According to PBEsol, a sheet of Pb2Pt2S3Se5 (remark: doubtful) has an electron affinity of 5.18 eV.

At the PBE level, the (010) surface of CSi2N4 [P21/m] (6.9 Å film) shows an electron affinity of 4.29 eV.

According to revPBE, the Na2CuF4 (010) surface [P2_1/c, no. 14] (d_slab = 13.8 Å) has an electron affinity of 3.97 eV.

At the HSE06+D3(BJ) level, the ordered Sr0.5Ca0.5O (11-20) surface [P-6m2, no. 187] (d_slab = 3.4 Å) shows an electron affinity of 1.06 eV.

According to HSE06, a (101)-cut slab of germanium oxide (approximately 7 Å thick, with Se on the outermost O sites) has an electron affinity of 4.35 eV.

At the HSE06 level, the CsCl-type cesium iodide (110) surface [Pm-3m, no. 221] (d_slab = 9.9 Å) shows an electron affinity of 1.40 eV. Experiment gives CsI (Pm-3m) an electron affinity of 0.1 eV.

According to PBE, the lanthanum yttrium oxide (11-20) surface [P3m1, no. 156] (d_slab = 7.6 Å) has an electron affinity of 1.39 eV.

According to HSE06@PBE, the (001) surface of CsAlBr4 [Pnma] (10.3 Å film) has an electron affinity of 2.34 eV.

At the rev-vdW-DF2 level, a two-dimensional crystal of ordered GaSe0.25S0.75 [Cm, no. 8] (1 ML) (remark: doubtful) shows an electron affinity of 4.05 eV.

According to PBE+D3, the (11-20) surface of ilmenite-type MgSnO3 [R-3] (10.5 Å film) has an electron affinity of 5.41 eV.

According to HSE03, a two-dimensional crystal of ordered PtSTe0.25Se0.75 (remark: doubtful) has an electron affinity of 4.82 eV.

According to PBE+D3, a two-dimensional crystal of BiSbSeTe2 [C2/m, no. 12] (3-layer slab) has an electron affinity of 4.54 eV.

At the PBE level, a two-dimensional crystal of lead oxalate [P-1, no. 2] (1 ML) shows an electron affinity of 2.83 eV.

According to PW91, a sheet of BN [P-6m2] (1 layer) has an electron affinity of 1.26 eV. In experiments on BN (cubic, F-43m), the electron affinity is -0.3 eV.

At the WC level, the PbCdSeTe (11-20) surface [R3m, no. 160] (d_slab = 4.4 Å) shows an electron affinity of 3.30 eV.

At the HSE06 level, a two-dimensional crystal of ordered Sn0.5Ge0.5S0.5Se1.5 (remark: doubtful) shows an electron affinity of 5.34 eV.

At the LDA level, a two-dimensional crystal of ordered Sn0.5Ge0.5Bi2Te4 [C2/m, no. 12] (2-layer slab) shows an electron affinity of 4.62 eV.

According to HSE06@PBE, the (010) surface of Ge2N2O [Cmc21] (11.6 Å film) has an electron affinity of 4.32 eV.

At the r2SCAN level, the (111) surface of Cs2SnI6 [Fm-3m] (7.0 Å film) shows an electron affinity of 5.11 eV.

At the LDA+U level, a two-dimensional crystal of Cr2F3Cl3 [R3, no. 146] (2-layer slab) (remark: doubtful) shows an electron affinity of 5.06 eV.

According to r²SCAN+D4, a two-dimensional crystal of InSbSe3 [R3m, no. 160] (2-layer slab) (remark: doubtful) has an electron affinity of 4.38 eV.

At the HSE06@PBE level, the SnGe2Te3 (010) surface [Cm, no. 8] (d_slab = 4.2 Å) shows an electron affinity of 3.64 eV.

At the r²SCAN+rVV10 level, a two-dimensional crystal of germanane (germanium monohydride) [P-3m1, no. 164] (1 ML) shows an electron affinity of 3.43 eV.

At the PBE+D3 level, a two-dimensional crystal of ordered InSe0.5S0.5 [R3m, no. 160] (1 ML) (remark: doubtful) shows an electron affinity of 4.58 eV.

According to r2SCAN, the rock-salt magnesium selenide (001) surface (d_slab = 8.2 Å) has an electron affinity of 3.12 eV.

At the LDA level, the (001) surface of rock-salt SnTe [Fm-3m] (6.3 Å film) shows an electron affinity of 3.66 eV. Experimentally, SnTe (cubic, Fm-3m) has an electron affinity of 4.5 eV (298 K).

According to PBEsol, a sheet of As4Se5S has an electron affinity of 3.79 eV.

According to PBE, the ordered In0.5Ga0.5As (11-20) surface [P3m1, no. 156] (d_slab = 4.2 Å) has an electron affinity of 3.64 eV.

According to PBEsol, Fe_Mo in a sheet of molybdenum diselenide (25% Fe-doped) has an electron affinity of 4.56 eV.

According to PBE, the Si2CGe (11-20) surface [P3m1, no. 156] (d_slab = 3.5 Å) has an electron affinity of 4.20 eV.

At the rSCAN level, a neutral S-on-Te antisite in a sheet of Y2Te2S (35-atom cell) shows an electron affinity of 5.05 eV.

According to PBE+D3(BJ), the ordered CdS0.6Se0.4 (11-20) surface [R3m, no. 160] (d_slab = 4.3 Å) has an electron affinity of 3.55 eV.